Simulation summary

CaPbPoTe (space group P4/mmm, #123)
functional: hybrid DFT (HSE06)
theoretical direct band gap: 0.97 eV